Computed values

DFT-LDA run on scheelite-type AgO4I(001) surface, slab thickness = 5.8 Å (remark: doubtful: this method may have relaxed the cell to another structure than the given one) finished: electronic density of states near the Fermi level (within about 0.2 eV) = 0.304 states/eV per atom
r2SCAN+D3(BJ) run on scandium gallium nitride ScGaN2 (space group P3m1) finished: m_h* (harmonic average over directions) = 2.561 m_e, modulus of rigidity (Hill average) = 62.32 GPa, isotropic Young's modulus in the Voigt–Reuss–Hill (VRH) scheme = 166.0 GPa, elastic tensor component C11 = 270.7 GPa, elastic tensor component C12 = 124.3 GPa, elastic tensor component C13 = 123.8 GPa
DFT (PBE) run on Al6P2NAs3 (space group P31m), erbium-for-aluminum substitution (site 1 of 3), 1 of 18 replaced finished: calculated widest gap in the density of states around E_F = 0.340 eV, calculated energy gap between occupied and unoccupied states = 0.076 eV
PBE+D3(BJ) run on PtSn2SSe5 (space group Cm), arsenic-for-selenium substitution (site 2 of 3), 6.67% As-doped finished: lattice constant a = 6.561 Å, unit-cell parameter b = 11.40 Å, cell length c = 5.585 Å, average distance from the dopant site to its 3 nearest neighbors = 2.650 Å, atomic volume change ΔΩ/Ω_0 = -2.346 %